First-principles data

- Sr₂Mg₄InSn₃ in P-4m2: r²SCAN quadrupole coupling size (In) 314 MHz, highest NQR line (In) 52.3 MHz
- BaCoSb₂ in Cmcm: r2SCAN+rVV10 quadrupole coupling size (Co) 28.4 MHz, highest NQR line (Co) 5.99 MHz
- C6H3ClF5N in P-1: r2SCAN+rVV10 quadrupole coupling size (Cl) 3.61 MHz, highest NQR line (Cl) 2.08 MHz
- MgV2Pd9 in P4/mmm: r²SCAN quadrupole coupling size (V) 1.68 MHz, highest NQR line (V) 0.360 MHz
- BaPt₂AlSn in P2₁/m: r²SCAN quadrupole coupling size (Al) 4.32 MHz, highest NQR line (Al) 1.30 MHz, field gradient Vzz (Sn) 4.24 ×10²¹ V/m², field gradient's asymmetry (Sn) 0.20
- Pt₆CuGa in P4/mmm: r²SCAN quadrupole coupling size (Ga) 2.07 MHz, highest NQR line (Ga) 1.03 MHz
- Rb₂CaSn₂Se₄ in C2/m: r2SCAN+rVV10 quadrupole coupling size (Ca) 0.554 MHz, highest NQR line (Ca) 0.107 MHz, field gradient Vzz (Sn) -12.2 ×10²¹ V/m², field gradient's asymmetry (Sn) 0.13
- CsInHfF₆ in P312: r²SCAN quadrupole coupling size (In) 61.5 MHz, highest NQR line (In) 10.3 MHz, field gradient Vzz (Hf) 7.36 ×10²¹ V/m², field gradient's asymmetry (Hf) 0.00, quadrupole coupling size (Hf) 600 MHz, highest NQR line (Hf) 129 MHz
- ScCuIn2 in I4/mmm: r²SCAN quadrupole coupling size (Cu) 0.641 MHz, highest NQR line (Cu) 0.320 MHz
- BaMgAgBi₂ in I-4m2: r2SCAN+rVV10 quadrupole coupling size (Bi) 420 MHz, highest NQR line (Bi) 67.7 MHz
- RbBiIn₂I₆ in R3: r2SCAN+rVV10 quadrupole coupling size (Bi) 7.51 MHz, highest NQR line (Bi) 1.25 MHz
- Zn₆Ga₁₂Al in R-3: r²SCAN quadrupole coupling size (Al) 12.0 MHz, highest NQR line (Al) 3.59 MHz
- (C₁₂H₁₄N₂)Br₂ in P-1: r2SCAN+rVV10 quadrupole coupling size (Br) 11.1 MHz, highest NQR line (Br) 6.09 MHz
- CaCo₂B₆ in Immm: r²SCAN quadrupole coupling size (Co) 26.4 MHz, highest NQR line (Co) 5.43 MHz
- Sc3PdAl3Si2 in P-62m: r²SCAN quadrupole coupling size (Al) 4.93 MHz, highest NQR line (Al) 1.43 MHz, field gradient Vzz (Si) -2.49 ×10²¹ V/m², field gradient's asymmetry (Si) 0.00
- Rb₂SrPbBr₆ in P2₁/c: r2SCAN+rVV10 quadrupole coupling size (Sr) 6.94 MHz, highest NQR line (Sr) 1.15 MHz, field gradient Vzz (Pb) 2.92 ×10²¹ V/m², field gradient's asymmetry (Pb) 0.51